Simulation summary

MgCdZn2O4 [P3m1, no. 156] by B3PW91 -> calculated minimum direct energy gap 2.181 eV
SrHfP2O8 [P-3m1, no. 164] by DD-r²SCANH -> calculated minimum direct energy gap 8.115 eV
sulvanite Cu3NbTe4 [P-43m, no. 215] by HSE -> calculated minimum direct energy gap 2.037 eV
MgCdHg2Se4 [I-42m, no. 121], [100] axis strained uniaxially by +0.8% by HSE -> calculated minimum direct energy gap 1.068 eV, elastic strain energy 0.156 meV per atom, σ_uniaxial (tensile > 0) 0.219 GPa
GaInSe2 [R3m, no. 160] by r²SCAN (remark: doubtful: the gap is so narrow that the bands may be crossed or inverted) -> calculated minimum direct energy gap 0.776 eV
HfZr2SSe5 [P3m1, no. 156] by DD-PBE0 -> calculated minimum direct energy gap 1.608 eV
NaCaAs [F-43m, no. 216] by r²SCAN -> calculated minimum direct energy gap 2.240 eV
Fr4Au4Se3S [Imm2, no. 44], external pressure of 4.5 GPa by DD-RSH-CAM+SOC -> calculated minimum direct energy gap 3.260 eV
Sc4Al3GaO12 [P-1, no. 2] by r²SCAN -> calculated minimum direct energy gap 5.347 eV
CaAl2Si2O8 [P-3, no. 147] by HSE -> calculated minimum direct energy gap 6.863 eV
KBa2TlI6 [R3, no. 146] by HISS -> calculated minimum direct energy gap 4.987 eV
Cu2Al2SeS3 [C2, no. 5], [010] axis strained uniaxially by +1% by GGA-PBEsol -> calculated minimum direct energy gap 1.468 eV
Ba4PbTeSe4 [I4/m, no. 87] by r²SCAN+rVV10 -> calculated minimum direct energy gap 2.219 eV
Pb2Cd2S3Te [Cm, no. 8], [010] axis strained uniaxially by -0.8% by HSE -> calculated minimum direct energy gap 1.670 eV, elastic strain energy 0.397 meV per atom, σ_uniaxial (tensile > 0) -0.611 GPa
Zn2PBr [P-4m2] by HSE -> calculated minimum direct energy gap 2.877 eV
Sc2SiGeSe6 [R3] by rev-vdW-DF2 -> calculated minimum direct energy gap 1.277 eV
BiTeF [P3m1, no. 156], [11-20] axis strained uniaxially by +1.6% by HSE06+D3 -> calculated minimum direct energy gap 1.742 eV, elastic strain energy 1.096 meV per atom, σ_uniaxial (tensile > 0) 0.960 GPa
CaAl2As2 [R-3m] by vdW-DF3-opt2 -> calculated minimum direct energy gap 0.845 eV
AgPSnS4 [Imma, no. 74] by LDA (remark: doubtful: the gap is so narrow that the bands may be crossed or inverted) -> calculated minimum direct energy gap 0.550 eV
double perovskite Sr2AlNbO6, ε = +1.6% along [110], all other strain components zero by HSE -> calculated minimum direct energy gap 4.436 eV
KRbNaInF6 [F-43m, no. 216] by r²SCAN+D3(BJ) -> calculated minimum direct energy gap 6.381 eV
Li3NbSe2Te2 [Cmm2, no. 35] by LAK -> calculated minimum direct energy gap 2.418 eV
SrSc2O4 [Ama2, no. 40], (010) plane strained biaxially by +1% by HISS -> calculated minimum direct energy gap 5.819 eV
LiLa2AuO2Se2 [P-4m2, no. 115], (001) plane strained biaxially by +2.4% by r²SCAN -> calculated minimum direct energy gap 1.545 eV
Mg2Cd3Se5 [R-3m, no. 166] by GW (G0W0 from r²SCAN) -> calculated minimum direct energy gap 1.246 eV
AlInO2 [I4mm, no. 107] by DD-r²SCANH -> calculated minimum direct energy gap 4.455 eV
Rb2ZnO2 [I4/mmm, no. 139] by HSE -> calculated minimum direct energy gap 3.391 eV
C5P4 [R3c, no. 161] by r²SCAN -> calculated minimum direct energy gap 2.852 eV
Mg2ZnCdO4 [I-4, no. 82] by DSH -> calculated minimum direct energy gap 4.541 eV
Ba4HfGe3O12 [P4/mmm, no. 123] by HLE17 -> calculated minimum direct energy gap 1.744 eV
CaMg5Se6 [C2/m], at 4 GPa by HSE -> calculated minimum direct energy gap 3.582 eV
CsH2N [Cm, no. 8] by HSE -> calculated minimum direct energy gap 3.166 eV